interface between Ti(0001) and orthorhombic perovskite-structured YAlO3(100) | r2SCAN+rVV10 (remark: this method failed its lab check) | work of separation: 2.54 J/m² | work of adhesion (at most twice the metal's surface energy): 2.54 J/m² | contact angle: 87 degrees
interface between Hf(0001) and bismite-structured Bi2O3(010) | r2SCAN+rVV10 (remark: the interface didn't stay intact; this method failed its lab check) | work of separation: 3.27 J/m² | work of adhesion (at most twice the metal's surface energy): 3.27 J/m² | contact angle: 59 degrees
ScPt3(110) on top of Pb3O4(100) | r2SCAN+rVV10 (remark: this method failed a lab check: work of separation) | work of separation: 2.14 J/m²
interface between K(110) and TaN-terminated TaN(11−21) (ε-TaN type) | r2SCAN+rVV10 | work of separation: 0.87 J/m² | work of adhesion (at most twice the metal's surface energy): 0.26 J/m² | contact angle: 0 degrees | spacing: 2.36 Å